First-principles data

When triclinic SiGe3N4O2 [P1, #1] (ε_[010] = -1.6%, uniaxial) is calculated with PBE, the longest distance from Si to its first shell of neighbours is 1.746 Å and the mean transverse strain is 0.344 %.
When PtNi3Ge2Si2 [Pm] (-1.5% biaxial strain in the (001) plane) is calculated with PBE, the longest distance from Si to its first shell of neighbours is 2.752 Å and the strain normal to the (001) plane is 1.851 %.